Formula & Space group & Theory & Volume [Å³/atom] \\
\hline
tetragonal magnesium mercury selenide MgHgSe$_2$ & I-42d, tetragonal & DFT-HSE06 & 27.8 \\
monoclinic Li$_4$Sr$_3$SnGeN$_6$ & Cm, monoclinic & DFT-HSE06 & 13.6 \\